Simulation summary

Mn₃Fe₂O₈ in #31 by r2SCAN+U -> E_f -1.82 eV atom⁻¹
SrCaZnGe in #216 by r²SCAN -> first-neighbor distance r(Ca–Zn) 3.24 Å, first-neighbor distance r(Sr–Ge) 3.24 Å, first-neighbor distance r(Sr–Zn) 3.24 Å
La₆HgGe₂S₁₄ in #143 by r²SCAN -> barycentre of the filled part of the Ge 4s band referenced to the valence band edge E_v -10.01 eV, per-atom electron population of the occupied Ge(4p) states 2.2, per-atom electron population of the occupied S(3p) states 4.7, barycentre of the filled part of the S 3p band referenced to the valence band edge E_v -2.09 eV
K₃SiH₇ in #12 by r2SCAN shifted to the HSE06 gap -> direct optical absorption onset E_onset at 1 μm⁻¹ 4.57 eV, calculated absorption onset relative to the band gap 1.07 eV, direct optical absorption onset E_onset at 10 μm⁻¹ 4.83 eV, direct contribution to the absorption coefficient at 589 nm 0.00 per μm, η_max of an ideal 0.5 μm thick solar cell (direct transitions only) 0.0 %
U₄C₂N in #166 by r²SCAN -> interband ε_2 at 3 eV 15, interband ε_2 at 5 eV 13
Sc3Pd4Si4 in Immm by r²SCAN -> interband ε_2 at 0.5 eV 28, interband ε_2 at 0.75 eV 19, interband ε_2 at 1 eV 12, interband ε_2 at 1.25 eV 21, interband ε_2 at 1.5 eV 25, interband ε_2 at 2 eV 20
LaInTe₂ in #38 by r2SCAN+rVV10 -> B/G 1.62, longitudinal acoustic velocity 3.73 km s⁻¹, shear sound velocity 2.17 km s⁻¹, Debye-averaged speed of sound 2.41 km s⁻¹, characteristic Debye temperature Θ 228 K, κ_ph,min 0.45 W/(m·K)
La3GeBi in Cmcm by r2SCAN+rVV10 -> ω_p 2.29 eV, Fermi velocity v_F (rms) 3.14 ×10⁵ m/s, ρλ 31.9 ×10⁻¹⁶ Ω m², smallest intraband plasma frequency 1.95 eV, maximum Drude plasma frequency 2.70 eV, ρλ product along the best axis 24.5 ×10⁻¹⁶ Ω m²
Ca₂VN₃ in #36 by r²SCAN -> energy offset between the first and second valence bands 0.05 eV
Y₂AgGe₂ in #127 by r²SCAN -> per-atom electron population of the occupied Ge(4p) states 3.1, centre of gravity of the occupied Ge 4p states with respect to the Fermi energy -2.69 eV
C₂₀H₁₀F₄I₂N₄ in #2 by r2SCAN+rVV10 -> calculated minimum direct energy gap 3.10 eV, calculated fundamental gap including spin–orbit effects 3.05 eV
Ba₁₂MgZn₅ in #71 by r²SCAN -> average Ba Bader charge 0.79 e, average Mg Bader charge -1.62 e, average Zn Bader charge -1.42 e
TeSO4 in Cc by HSE06 -> calculated minimum direct energy gap 4.55 eV, calculated fundamental gap including spin–orbit effects 4.03 eV, calculated minimum direct band gap with spin-orbit coupling 4.39 eV
Ba₂Au₂SnAs in #187 by r²SCAN -> ω_p 3.11 eV, Fermi velocity v_F (rms) 5.28 ×10⁵ m/s, ρλ 34.1 ×10⁻¹⁶ Ω m², smallest intraband plasma frequency 0.47 eV, maximum Drude plasma frequency 3.79 eV, ρλ product along the best axis 23.2 ×10⁻¹⁶ Ω m²
BaPdBi₃ in #31 by r2SCAN+rVV10 -> interband ε_2 at 0.5 eV 55, interband ε_2 at 0.75 eV 34, interband ε_2 at 1 eV 35, interband ε_2 at 1.25 eV 25, interband ε_2 at 1.5 eV 23, interband ε_2 at 2 eV 19
YScPt₄Al₂ in #187 by r²SCAN -> spectral extent of optical hyperbolicity 0.00 eV, mean interband ε″ (800–2500 nm) 35